crystal	case	method	remark	result
Rh(111) (clean surface)	surface Rh atom (bonded to 9 Rh, and to C of the adsorbate; 0.2 Å above the adsorbate-free surface's top heavy atom; one of 2 alike) beside intact adsorbed aniline, surface coverage 1.01 nm⁻²	r²SCAN ΔSCF on r²SCAN+rVV10 geometries	its lab check passed, but had no case like this	core-level Rh 3d5/2 binding energy (from the Fermi level, calibrated to one measured line) 306.85 eV; core-level Rh 3d5/2 binding-energy shift (relative to the substrate's own line) -0.37 eV; initial-state part of the Rh 3d5/2 shift (relative to the substrate's own line) -0.54 eV; final-state (screening) part of the Rh 3d5/2 shift (relative to the substrate's own line) 0.17 eV
O interstitial near the SiO2/Si3N4 interface	2.9 Å from interface 1 in a-Si3N4, bonded to 2 Si for q = +1 and to 2 Si for q = -2	HISS	one site in one model; shallow levels aren't counted; includes a wider rearrangement of the stack	stable charge with the Fermi level at the VBM of amorphous Si3N4 1 e; stable charge with the Fermi level at the CBM of amorphous Si3N4 -2 e